First-principles data

rVV10 predicts that C10H12N2 [Cc] (at 2 GPa) (remark: doubtful: the cell isn't fully relaxed) has a lowest zone-center optical phonon frequency (negative if imaginary) of 15.02 1/cm. WC gives Sr2PtNi3 [R-3m] a cell volume per atom of 17 Å³ per atom. PET-OMAD-S (machine-learned potential) predicts that W3MoN4 [Fdd2] has a formation energy of -0.4 eV atom⁻¹. DFT-HSE06 predicts that Au4Ag2Cd3 [C2/m] (-1.6% biaxial strain in the (010) plane) (remark: doubtful: the k-mesh, or the interpolation on it, may be too coarse) has a cell volume per atom of 18 Å³ per atom. B3LYP predicts that Co2BO3F [R-3c] (remark: not the ground state) has a magnetic moment of 0.9 μB per atom. TASK gives Ga3Se2S [P3m1] (+1.5% biaxial strain in the (0001) plane, other dimensions held) a CBM effective mass of 0.31 m_e. DFT-PBEsol gives V2MoO8 [P1] (Cm order) (remark: doubtful: a label or description may not fit the structure that was computed) a ΔE vs. Cmm2 order of 14.98 meV per atom. EAM (force field) gives Fe7Ni [Pmmm] (-1% biaxial strain in the (100) plane) a cell volume per atom of 11 Å³ per atom. DFT-HSE06 predicts that Cs2AuBi [Cmcm] (+3% biaxial strain in the (100) plane, other dimensions held) has a CBM effective mass of 0.22 m_e. BEEF-vdW predicts that Zr2Ru3CoSi2Ge [Amm2] has an electronic density of states near the Fermi level (within about 0.2 eV) of 0.629 states/eV per atom. HISS predicts that V2CrCu [P4/mmm] has an electronic density of states near the Fermi level (within about 0.2 eV) of 0.576 states/eV per atom, a mean Fermi velocity ⟨vF⟩ of 3.909 10⁵ m/s, a VRH shear modulus G of 73.91 GPa, an E_Hill of 200.0 GPa, a C11 of 342.1 GPa and a C12 of 161.2 GPa. DFT-r2SCAN gives Zr3Nb3N4O6 [Amm2] a cell volume per atom of 14 Å³ per atom. SOGGA11 predicts that MnPdO4 [P21/c] (remark: doubtful: the gap is so narrow that the bands may be crossed or inverted) has a computed minimum vertical band gap of 0.155 eV. BLYP predicts that In2VF6 [C2/m] (spins alternating (010) planes) (remark: doubtful: it includes the strain energy of another functional's geometry) has a ΔE with respect to the FM-initialized state of -9.11 meV per V atom. MS2 predicts that PtLi7 [Fm-3m] (+3% biaxial strain in the (001) plane) has a cell volume per atom of 16 Å³ per atom. PET-OMat-S+D3(BJ) (machine-learned potential) gives NaTlBr2Cl2 [Cm] (remark: without LO-TO splitting) a highest optical phonon frequency at Γ of 243 1/cm. DFT (LDA) gives A7 elemental phosphorus (-2% biaxial strain in the (0001) plane) an optical reflectance for 589 nm light of 61.60 %, a real refractive index (589 nm) of 4.645, an optical constant k at λ = 589 nm of 4.065, a real refractive index (193 nm) of 1.031 and an optical constant k at λ = 193 nm of 3.175. When unstrained P (I-43m) is measured, the refractive index is 2.1442 (at 589 nm, isotropic form). vdW-DF-cx predicts that Ir4CuAl3 [Pmmm] has a computed electronic band gap of 0.0 eV. AM05 predicts that Hf2Ti4PdSb [Pm] has an electronic density of states near the Fermi level (within about 0.2 eV) of 1.011 states/eV per atom. DFT-PBEsol gives W5Al2C3 [R-3m] an electronic density of states near the Fermi level (within about 0.2 eV) of 0.656 states/eV per atom. DFT-r2SCAN gives Nb2PdTe4 [C2/m] an incompressibility of 73 GPa. SevenNet-l3i5 (machine-learned potential) predicts that NaBaVF6 [P312] (-1% biaxial strain in the (0001) plane) has an energy difference ΔE with respect to the unstrained lattice of 0.605 meV per atom and an average in-plane stress (tensile positive) of -0.558 GPa. DFT-PBEsol gives Rb2AgCl [Cmcm] an incompressibility of 12 GPa. r²SCAN+rVV10 gives PbAs [C2/m] (-4.5% uniaxial strain along [001]) an electronic density of states near the Fermi level (within about 0.4 eV) of 0.177 states/eV per atom and a tension-positive uniaxial stress of -3.181 GPa.